Simulation summary

Task: estimate the DFT-r2SCAN result for Zn$_{4}$P$_{6}$N$_{12}$Se (I-43m).
Answer: valence-band separation E$_{v1}$ − E$_{v2}$ 0.00 eV

Task: estimate the r2SCAN+rVV10 result for CH$_{3}$NdO$_{7}$S (P4$_{1}$).
Answer: valence-band separation E$_{v1}$ − E$_{v2}$ 0.06 eV

Task: estimate the r2SCAN+rVV10 result for Er$_{2}$PrCs$_{3}$Te$_{6}$ (C2/m).
Answer: valence-band separation E$_{v1}$ − E$_{v2}$ 0.00 eV

Task: estimate the r2SCAN+rVV10 result for MoCs$_{2}$O$_{2}$S$_{2}$ (C2/c).
Answer: valence-band separation E$_{v1}$ − E$_{v2}$ 0.27 eV

Task: estimate the DFT-r2SCAN result for BaSnO3 (Pnma).
Answer: valence-band separation E$_{v1}$ − E$_{v2}$ 0.00 eV

Task: estimate the DFT-r2SCAN result for LiYAuGa (F-43m).
Answer: valence-band separation E$_{v1}$ − E$_{v2}$ 0.47 eV

Task: estimate the r2SCAN+rVV10 result for C$_{10}$H$_{16}$Cl$_{4}$N$_{6}$Pd (P-1).
Answer: valence-band separation E$_{v1}$ − E$_{v2}$ 0.05 eV

Q: What does r2SCAN+rVV10 give for Sn$_{2}$MgTe$_{3}$ (Fddd)?
A: The valence-band separation E$_{v1}$ − E$_{v2}$ is 0.22 eV.

Task: estimate the DFT-r2SCAN result for alpha-lanthanum metaborate.
Answer: valence-band separation E$_{v1}$ − E$_{v2}$ 0.12 eV

Q: What does r2SCAN+U give for NiSrF$_{6}$ (R-3m)?
A: The valence-band separation E$_{v1}$ − E$_{v2}$ is 0.33 eV.

Q: What does DFT-r2SCAN give for Ba$_{3}$(BO$_{3}$)$_{2}$ (barium orthoborate) (R-3c)?
A: The valence-band separation E$_{v1}$ − E$_{v2}$ is 0.00 eV.

Q: What does DFT-r2SCAN give for CdP$_{2}$ (cadmium diphosphide) (P2$_{1}$/c)?
A: The valence-band separation E$_{v1}$ − E$_{v2}$ is 0.03 eV.